compound	space group	method	result
monoclinic AlS	C2/m, #12	r²SCAN+rVV10	electron mass (along b) 0.56 m_e; electron mass (at 11° from [10−1]) 0.60 m_e; electron mass (at 26° from [101]) 1.3 m_e
hexagonal Hf4C2TeS	P-6m2, #187	r2SCAN meta-GGA	electrons per atom (filled shells, Hf 5d) 3.0; band centre from the Fermi level (filled shells, Hf 5d) -3.99 eV; electrons per atom (filled shells, C 2p) 3.4; band centre from the Fermi level (filled shells, C 2p) -4.02 eV; electrons per atom (filled shells, Te 5s) 1.6; band centre from the Fermi level (filled shells, Te 5s) -12.93 eV